Simulation summary

DFT-LDA gives IrNiCu (space group I4mm) a density of states within about 0.2 eV of the Fermi level of 1.320 states/eV per atom and a mean Fermi velocity of 2.601 10⁵ m/s.